Formula  Symmetry  Functional  Shear modulus of elasticity [GPa]  Young modulus [GPa]
Ga3Mn2  #83  r2SCAN meta-GGA  57  141
Co2NbSi2  #139  r2SCAN meta-GGA  122  310
B6Th  #221  r2SCAN meta-GGA  126.9  315
KLaHg2O4  C2/m  r2SCAN meta-GGA  13  35
Na2Mn3O7  P-1  r²SCAN+rVV10  40  104
Ga2HfZn2  #65  DFT (PBE)  50  127
BaLiO4P  #159  r2SCAN meta-GGA  21.9  60
Co2Ge2Y  #139  r2SCAN meta-GGA  74  184
BiCsHgTe3  #63  r²SCAN+rVV10  14  35
LiMgNiSn  #216  r2SCAN meta-GGA  52  128
Al2BaNaSi2  #164  r2SCAN meta-GGA  29  70
P2Pa  #129  r2SCAN meta-GGA  67  172